Task: estimate the DFT-LDA result for CuGaAl (F-43m) (remark: without LO-TO splitting).
Answer: top zone-centre optical mode 272 cm^-1

Q: What does r2SCAN meta-GGA give for Ru3Zn (P-6m2) (remark: without LO-TO splitting)?
A: The top zone-centre optical mode is 279 cm^-1.

Q: What does LDA+SOC give for CaMgBiH (P4/nmm) (remark: without LO-TO splitting)?
A: The top zone-centre optical mode is 785 cm^-1.

Q: What does DFT (PBEsol) give for CsRbP2F8 (C2) (remark: without LO-TO splitting)?
A: The top zone-centre optical mode is 766 cm^-1.

Task: estimate the DFT (PBEsol) result for Mg2Cd2ZnS5 (Imm2) (remark: without LO-TO splitting).
Answer: top zone-centre optical mode 394 cm^-1

Q: What does r2SCAN meta-GGA give for BaCuSn3 (I4mm) (+0.5% biaxial strain in the (100) plane) (remark: without LO-TO splitting)?
A: The top zone-centre optical mode is 163 cm^-1.

Task: estimate the DFT (PBEsol) result for TaNbPt2 (C2/m) (remark: without LO-TO splitting).
Answer: top zone-centre optical mode 232 cm^-1

Task: estimate the r2SCAN meta-GGA result for MgSc2GeO6 (P-3m1) (-0.8% biaxial strain in the (0001) plane) (remark: without LO-TO splitting).
Answer: top zone-centre optical mode 829 cm^-1